Simulation summary

Compound, Functional, Remark, E_segr vs the same defect in bulk NiSi (<0 = bound) [eV]
diffusion of the pair of substitutional Sb and a vacancy on Si sites along the (011) twin boundary in MnP-type NiSi, r2SCAN, not checked against measurements, -0.27